Calculated properties

HSE06-D3(BJ)//r²SCAN+rVV10 run on hydroxylated (0001) surface of α-quartz SiO2 with 9.7 geminal Si-OH groups per nm², etch step (*O)2SiF2 + NH3(g) → (*O)SiF2(NH2) + *OH (NH3 breaking the Si-O back bond), simulation cell of 1.44 nm² finished: calculated E_gap (thin slab, incl. surface states, before reaction) = 7.41 eV, vacuum-aligned HOMO level of the starting slab = -9.11 eV, energy of the lowest unoccupied state of the initial slab, referenced to vacuum = -1.70 eV, calculated gap between the highest occupied and lowest unoccupied levels of the thin slab at the TS, including surface states = 6.69 eV, calculated electronic gap of the thin slab model with surface-bound products, counting surface states = 7.47 eV
HSE06-D3(BJ)//r²SCAN+rVV10 run on amorphous Si3N4 with 4.3 NH2 and 4.3 NH per nm², etch step (*N)SiF3 + HF(g) + NH3(g) → *NH + NH3(g) + SiF4(g) (HF breaking the last Si-N back bond, with NH3 as the proton's relay; once the site has reacted with 2 HF; the site also has a dative bond to *NH2), at the Si that starts bonded to F at 1.61, F at 1.61, F at 1.63, N at 1.73 and N at 2.15 Å, whose 1.73 Å bond breaks, 1.16 nm² cell (remark: its edge-sharing tetrahedra may be unusually reactive; one patch of a glass that a learned potential made; one site of one small amorphous model; the surface is metastable, as it has a lower form) finished: calculated E_LUMO − E_HOMO of the reacted thin slab (surface states counted, any gas product removed) = 4.66 eV, vacuum-aligned highest occupied level of the product slab, free of gaseous products = -5.49 eV, E_LUMO − E_vac of the slab (after the step, any gaseous product desorbed) = -0.83 eV
r²SCAN+rVV10 run on H-terminated Si(100)-(2×1) (one H per dimer atom), etch step (*Si)2(*SiH)SnH + HCl(g) → (*Si)2SnHCl + *SiH2 (HCl breaking the Sn-Si dimer bond; Sn in place of the reacting Si atom), simulation cell of 1.18 nm² (remark: its k-points omit Γ, so the gap may be too wide) finished: calculated E_gap (thin slab, incl. surface states, before reaction) = 1.66 eV, calculated gap between the highest occupied and lowest unoccupied levels of the thin slab at the TS, including surface states = 1.65 eV, calculated electronic gap of the thin slab model with surface-bound products, counting surface states = 1.69 eV
HSE06-D3(BJ)//r²SCAN+rVV10 run on (2×1)-reconstructed Si0.5Ge0.5(100) surface with each dimer atom terminated by one chlorine atom, etch step (*Ge)2(*GeCl)SiCl → the surface without it + SiCl2(g) (SiCl2 leaving, with its neighbour's Cl), at the Si that starts bonded to Cl at 2.04, Ge at 2.38, Ge at 2.39 and Ge at 2.46 Å, whose 2.39 Å bond breaks, whose 2.38 Å bond breaks, whose 2.46 Å bond breaks, 1.22 nm² cell (remark: for the first to leave a perfect terrace; its k-points omit Γ, so the gap may be too wide; one random arrangement of the alloy) finished: calculated E_LUMO − E_HOMO of the reacted thin slab (surface states counted, any gas product removed) = 0.97 eV, vacuum-aligned highest occupied level of the product slab, free of gaseous products = -6.54 eV, E_LUMO − E_vac of the slab (after the step, any gaseous product desorbed) = -5.57 eV